[r2SCAN+rVV10 with HSE06 band edges] Pt(111) deposited on TeO2(101) (paratellurite type): electron injection barrier = 2.14 eV
[r2SCAN+rVV10 with HSE06 band edges] I-43d Cu15Si4(110) on P-4m2 InGaP2(112) [zincblende (110)] (remark: this method failed a lab check: a barrier's change between two metals on one substrate): electron injection barrier = 0.989 eV, hole injection barrier = 0.791 eV
[r2SCAN+rVV10] Pnma PdSi(011) on R-3m MgB9N(10-11) (remark: this method failed a lab check: work of separation): interfacial work of separation = 2.54 J m⁻²
[r2SCAN+rVV10] Fm-3m NaBr(110) on Pmc21 ScAlN2(010) [wurtzite (10-10)]: interfacial work of separation = 0.984 J m⁻², shortest distance across the interface = 2.32 Å, interface dipole = -0.346 eV
[r2SCAN+rVV10 with HSE06 band edges] BaO(100)/CaGa2As2(10-14) heterointerface: Ev(film) - Ev(substrate) = -3.46 eV, Ec(film) - Ec(substrate) = -0.635 eV
[G0W0 from r2SCAN] Y3InO6 in No. 206: computed Eg,dir − Eg (G0W0, no excitonic effects) = 0.08 eV
[r2SCAN+rVV10] F-43m GaSb(110) on Pnma GeS(001), fit 2: interfacial work of separation = 0.371 J m⁻², shortest distance across the interface = 2.49 Å, interface dipole = -0.257 eV
[r2SCAN+rVV10] P63/mmc Ti(10-10) on Cmcm DyCl3(001) (remark: this method failed a lab check: work of separation): interfacial work of separation = 1.00 J m⁻²
[r2SCAN+rVV10] LaGaO3(100)/CdTe(110): interfacial work of separation = 0.681 J m⁻², shortest distance across the interface = 2.21 Å, interface dipole = -0.356 eV
[r2SCAN+rVV10] I4/mcm Ir3Si(101) on C2/m Y2Si2O7(110) (remark: this method failed a lab check: work of separation): interfacial work of separation = 1.18 J m⁻²
[DFT (r2SCAN)] SbZr–a-ZrO2 interface (remark: a learned potential made the glass): separated-electrode WF = 3.58 eV, unrelaxed work of separation = 1.72 J m⁻²
[HSE06 with r2SCAN's spin-orbit shift] BiI3/SnSe2 vdW heterojunction: computed bandgap of the bottom layer = 1.45 eV, computed bandgap of the top layer = 2.16 eV